Crystal  Symmetry  Case  Functional  Remark  Nb-rich equilibrium activation enthalpy of diffusion via V_Al, with its most stable site as the zero of energy [eV]  Q (V_Al mechanism, equilibrium, Al-rich, from the most stable site) [eV]
tetragonal NbAl₃  I4/mmm  Cd dissolved, chemical-potential range limited by precipitation of the pure elements or by vacancies forming spontaneously, without other compounds as competing phases  optB86b-vdW on r2SCAN geometries  the same calculation in r2SCAN missed its lab check  2.58  3.14